crystal & system & functional & remark & result \\
\hline
In$_2$O$_3$ with an amorphous structure & reaction In-O + H2S → In-SH + H-O of one molecule with one In-O bond, single 2.12 Å bond picked for low TS energy, attacked In 6-fold coordinated by O, leaving O 3-fold coordinated by In with its other bonds at 93° and 102° to this one & r²SCAN+rVV10 & this method missed its lab check on reaction energies; a learned potential made the glass; other bonds change too; the search is unsure in glasses with a metal; the molecule falls apart with no barrier & free energy of reaction (each gas at 1 bar, 25 °C) 1.61 eV; free energy of reaction (each gas at 1 bar, 400 °C) 2.29 eV; free energy of reaction (each gas at 1 bar, 900 °C) 3.17 eV \\
GeSe$_2$ with an amorphous structure & reaction Ge-Se + H2O → Ge-OH + H-Se of one molecule with one Ge-Se bond, local geometry of one site selected for a low transition state: Ge–Se 2.41 Å, Ge–Se–Ge 108°, 4 Se nearest neighbours at the attacked Ge, 2 Ge at the leaving Se & r²SCAN+rVV10 & this method missed its lab check on reaction energies; a learned potential made the glass & free energy of reaction (each gas at 1 bar, 25 °C) 0.32 eV; free energy of reaction (each gas at 1 bar, 400 °C) 0.90 eV; free energy of reaction (each gas at 1 bar, 900 °C) 1.62 eV \\
WO$_3$ with an amorphous structure & reaction W-O + H2O → W-OH + H-O of one molecule with one W-O bond, one representative site, d(W–O) = 1.94 Å, ∠W–O–W = 121°, attacked W bound to 6 O, leaving O to 2 W & r²SCAN+rVV10 & this method missed its lab check on reaction energies; a learned potential made the glass; other bonds change too; its cells are open ones, with large voids; the search is unsure in glasses with a metal & free energy of reaction (each gas at 1 bar, 25 °C) 0.73 eV; free energy of reaction (each gas at 1 bar, 400 °C) 1.37 eV; free energy of reaction (each gas at 1 bar, 900 °C) 2.18 eV \\
non-crystalline SiC hydrogenated to 42 at.% H (cell formula Si$_{40}$C$_{44}$H$_{60}$) & reaction Si-H + HBr → Si-Br + H2 of one molecule with one Si-H bond, one site selected for low final-state energy, d(Si–H) = 1.49 Å, attacked Si with 1 H and 3 C neighbors, leaving H with 1 Si & r²SCAN+rVV10 & this method missed its lab check on reaction energies; the glass is a bond-switching model & free energy of reaction (each gas at 1 bar, with the by-product removed to the gas, 25 °C) -1.02 eV; free energy of reaction (each gas at 1 bar, with the by-product removed to the gas, 400 °C) -0.94 eV; free energy of reaction (each gas at 1 bar, with the by-product removed to the gas, 900 °C) -0.86 eV \\
LaAlO$_3$ with an amorphous structure & reaction Al-O + HF → Al-F + H-O of one molecule with one Al-O bond, single site chosen for a low-energy product: bond length 1.76 Å, Al under attack bound to 4 O, departing O bound to 2 Al and 1 La with angles of 95° and 121° to that bond & r²SCAN+rVV10 & this method missed its lab check on reaction energies; a learned potential made the glass; other bonds change too; the search is unsure in glasses with a metal; the molecule falls apart with no barrier; the attacked bond doesn't fully break & free energy of reaction (each gas at 1 bar, 25 °C) -1.65 eV; free energy of reaction (each gas at 1 bar, 400 °C) -1.07 eV; free energy of reaction (each gas at 1 bar, 900 °C) -0.31 eV \\
Hf$_2$Si$_2$O$_5$N$_2$ with an amorphous structure & reaction Hf-O + NH3 → Hf-NH2 + H-O of one molecule with one Hf-O bond, for a single Hf–O bond of 2.33 Å chosen as representative, the attacked Hf having 5 O and 2 N nearest neighbours and the leaving O having 1 Si and 2 Hf, at 87° and 108° to the bond & r²SCAN+rVV10 & this method missed its lab check on reaction energies; a learned potential made the glass; other bonds change too; the search is unsure in glasses with a metal; the attacked bond doesn't fully break & free energy of reaction (each gas at 1 bar, 25 °C) 1.50 eV; free energy of reaction (each gas at 1 bar, 400 °C) 2.15 eV; free energy of reaction (each gas at 1 bar, 900 °C) 2.98 eV \\
a-Si:H with C_H = 10 at.% (simulation cell: H$_{12}$Si$_{108}$) & reaction Si-Si + CH3OH → Si-OCH3 + H-Si of one molecule with one Si-Si bond, at one reaction site screened for a low transition-state energy, with a 2.47 Å bond, first shell of attacked Si: 4 Si, of leaving Si: 4 Si at 102°, 104° and 135° from that bond & r²SCAN+rVV10 & this method missed its lab check on reaction energies; a learned potential made the glass; some cells of the glass have a lower form & free energy of reaction (each gas at 1 bar, 25 °C) 0.28 eV; free energy of reaction (each gas at 1 bar, 400 °C) 1.01 eV; free energy of reaction (each gas at 1 bar, 900 °C) 1.91 eV \\
silicon-rich a-SiN:H ([H] = 13 at.%, cell composition Si$_{52}$N$_{56}$H$_{16}$) & reaction Si-Si + H2 → Si-H + H-Si of one molecule with one Si-Si bond, low-product site with a 2.37 Å Si–Si bond, target Si bound to 3 N and 1 Si, leaving Si bound to 3 N and 1 Si inclined at 98°, 98° and 117° to the bond & r²SCAN+rVV10 & this method missed its lab check on reaction energies; the glass is a bond-switching model & free energy of reaction (each gas at 1 bar, 25 °C) -0.04 eV; free energy of reaction (each gas at 1 bar, 400 °C) 0.47 eV; free energy of reaction (each gas at 1 bar, 900 °C) 1.16 eV \\
amorphous GeO2 & reaction Ge-O + HCl → Ge-Cl + H-O of one molecule with one Ge-O bond, at one 1.74 Å bond picked for a low product, with the attacked Ge bonded to 4 O, and the leaving O to 2 Ge at an angle of 136° to the bond & r²SCAN+rVV10 & this method missed its lab check on reaction energies; a learned potential made the glass; the attacked bond doesn't fully break & free energy of reaction (each gas at 1 bar, 25 °C) -0.43 eV; free energy of reaction (each gas at 1 bar, 400 °C) 0.14 eV; free energy of reaction (each gas at 1 bar, 900 °C) 0.87 eV \\
Zn$_2$SiO$_4$ with an amorphous structure & reaction Zn-O + HF → Zn-F + H-O of one molecule with one Zn-O bond, for one 2.04 Å bond chosen for a low-energy transition state, attacked Zn bonded to 5 O, leaving O bonded to 1 Si and 2 Zn at 104° and 125° to that bond & r²SCAN+rVV10 & this method missed its lab check on reaction energies; a learned potential made the glass; other bonds change too; the search is unsure in glasses with a metal; the molecule falls apart with no barrier & free energy of reaction (each gas at 1 bar, 25 °C) -0.55 eV; free energy of reaction (each gas at 1 bar, 400 °C) 0.02 eV; free energy of reaction (each gas at 1 bar, 900 °C) 0.76 eV \\
amorphous SiOₓ with x = 1.5 (modelled as Si44O66) & reaction Si-Si + H2 → Si-H + H-Si of one molecule with one Si-Si bond, at one 2.36 Å bond picked for a low transition state, with the attacked Si bonded to 2 O and 2 Si, and the leaving Si to 2 O and 2 Si at angles of 97°, 115° and 117° to the bond & r²SCAN+rVV10 & this method missed its lab check on reaction energies; the glass is a bond-switching model & free energy of reaction (each gas at 1 bar, 25 °C) 1.07 eV; free energy of reaction (each gas at 1 bar, 400 °C) 1.58 eV; free energy of reaction (each gas at 1 bar, 900 °C) 2.26 eV \\
La$_2$Si$_2$O$_7$ with an amorphous structure & reaction Si-O + H2S → Si-SH + H-O of one molecule with one Si-O bond, one site chosen for a low-lying TS, bond length 1.61 Å, attacked Si neighbors: 4 O, leaving O neighbors: 1 Si + 2 La, angles to the bond: 99°, 109° & r²SCAN+rVV10 & this method missed its lab check on reaction energies; a learned potential made the glass; other bonds change too; the search is unsure in glasses with a metal; the attacked bond doesn't fully break & free energy of reaction (each gas at 1 bar, 25 °C) 1.42 eV; free energy of reaction (each gas at 1 bar, 400 °C) 2.09 eV; free energy of reaction (each gas at 1 bar, 900 °C) 2.93 eV \\
As$_2$Se$_3$ with an amorphous structure & reaction As-Se + NH3 → As-NH2 + H-Se of one molecule with one As-Se bond, local geometry of one site selected for a low transition state: As–Se 2.46 Å, As–Se–As 91°, 3 Se nearest neighbours at the attacked As, 2 As at the leaving Se & r²SCAN+rVV10 & this method missed its lab check on reaction energies; a learned potential made the glass & free energy of reaction (each gas at 1 bar, 25 °C) 0.81 eV; free energy of reaction (each gas at 1 bar, 400 °C) 1.37 eV; free energy of reaction (each gas at 1 bar, 900 °C) 2.04 eV \\
amorphous SiOCN with 11% H (modelled as Si40O40N18C10H14) & reaction Si-O + H2S → Si-SH + H-O of one molecule with one Si-O bond, at one 1.66 Å bond picked as typical, with the attacked Si bonded to 2 O, 1 N and 1 C, and the leaving O to 2 Si at an angle of 120° to the bond & r²SCAN+rVV10 & this method missed its lab check on reaction energies; the glass is a bond-switching model; the attacked bond doesn't fully break & free energy of reaction (each gas at 1 bar, 25 °C) 2.99 eV; free energy of reaction (each gas at 1 bar, 400 °C) 3.62 eV; free energy of reaction (each gas at 1 bar, 900 °C) 4.41 eV \\
InGaZnO$_4$ with an amorphous structure & reaction Zn-O + CH3OH → Zn-OCH3 + H-O of one molecule with one Zn-O bond, attack on Zn in one ZnO4 unit, breaking a representative 2.01 Å bond to O with 2 Zn and 2 In neighbors at 107°, 118° and 127° to that bond & r²SCAN+rVV10 & this method missed its lab check on reaction energies; a learned potential made the glass; other bonds change too; the search is unsure in glasses with a metal; the molecule falls apart with no barrier; includes a lasting rearrangement of the glass & free energy of reaction (each gas at 1 bar, 25 °C) 2.45 eV; free energy of reaction (each gas at 1 bar, 400 °C) 3.19 eV; free energy of reaction (each gas at 1 bar, 900 °C) 4.13 eV \\
amorphous Ta3N5 & reaction Ta-N + H2 → Ta-H + H-N of one molecule with one Ta-N bond, at one 2.18 Å bond picked as typical, with the attacked Ta bonded to 6 N, and the leaving N to 3 Ta at angles of 92° and 95° to the bond & r²SCAN+rVV10 & this method missed its lab check on reaction energies; a learned potential made the glass; other bonds change too; the search is unsure in glasses with a metal; the attacked bond doesn't fully break & free energy of reaction (each gas at 1 bar, 25 °C) 1.15 eV; free energy of reaction (each gas at 1 bar, 400 °C) 1.67 eV; free energy of reaction (each gas at 1 bar, 900 °C) 2.38 eV \\
Y$_2$Si$_2$O$_7$ with an amorphous structure & reaction Y-O + NH3 → Y-NH2 + H-O of one molecule with one Y-O bond, attack at the Y of one YO7 unit, on a typical 2.3 Å bond whose leaving O is shared by 4 Y at 98°, 105° and 125° to it & r²SCAN+rVV10 & this method missed its lab check on reaction energies; a learned potential made the glass; other bonds change too; the search is unsure in glasses with a metal; the attacked bond doesn't fully break & free energy of reaction (each gas at 1 bar, 25 °C) 1.37 eV; free energy of reaction (each gas at 1 bar, 400 °C) 2.01 eV; free energy of reaction (each gas at 1 bar, 900 °C) 2.82 eV \\
amorphous ZnSnO3 & reaction Zn-O + H2O → Zn-OH + H-O of one molecule with one Zn-O bond, at one 2.06 Å bond picked as typical, with the attacked Zn bonded to 4 O, and the leaving O to 3 Zn and 1 Sn at angles of 86°, 109° and 118° to the bond & r²SCAN+rVV10 & this method missed its lab check on reaction energies; a learned potential made the glass; other bonds change too; the search is unsure in glasses with a metal & free energy of reaction (each gas at 1 bar, 25 °C) 1.17 eV; free energy of reaction (each gas at 1 bar, 400 °C) 1.84 eV; free energy of reaction (each gas at 1 bar, 900 °C) 2.69 eV \\
amorphous La2O3 & reaction La-O + HBr → La-Br + H-O of one molecule with one La-O bond, at one 2.41 Å bond picked as typical, with the attacked La bonded to 6 O, and the leaving O to 4 La at angles of 95°, 98° and 110° to the bond & r²SCAN+rVV10 & this method missed its lab check on reaction energies; a learned potential made the glass; other bonds change too; the search is unsure in glasses with a metal; the molecule falls apart with no barrier; the attacked bond doesn't fully break & free energy of reaction (each gas at 1 bar, 25 °C) -0.56 eV; free energy of reaction (each gas at 1 bar, 400 °C) 0.06 eV; free energy of reaction (each gas at 1 bar, 900 °C) 0.85 eV \\
TiO$_2$ with an amorphous structure & reaction Ti-O + CH3OH → Ti-OCH3 + H-O of one molecule with one Ti-O bond, one representative bond, d(Ti–O) = 1.97 Å, forming ∠Ti–O–Ti = 102° and 145°, attacked Ti bound to 6 O, leaving O to 3 Ti & r²SCAN+rVV10 & this method missed its lab check on reaction energies; a learned potential made the glass; other bonds change too; the search is unsure in glasses with a metal; the attacked bond doesn't fully break & free energy of reaction (each gas at 1 bar, 25 °C) 3.42 eV; free energy of reaction (each gas at 1 bar, 400 °C) 4.22 eV; free energy of reaction (each gas at 1 bar, 900 °C) 5.25 eV \\
amorphous HfAl2O5 & reaction Hf-O + H2 → Hf-H + H-O of one molecule with one Hf-O bond, at one 2.07 Å bond picked for a low product, with the attacked Hf bonded to 7 O, and the leaving O to 2 Al and 1 Hf at angles of 103° and 104° to the bond & r²SCAN+rVV10 & this method missed its lab check on reaction energies; a learned potential made the glass; other bonds change too; the search is unsure in glasses with a metal; the attacked bond doesn't fully break & free energy of reaction (each gas at 1 bar, 25 °C) 1.07 eV; free energy of reaction (each gas at 1 bar, 400 °C) 1.57 eV; free energy of reaction (each gas at 1 bar, 900 °C) 2.24 eV \\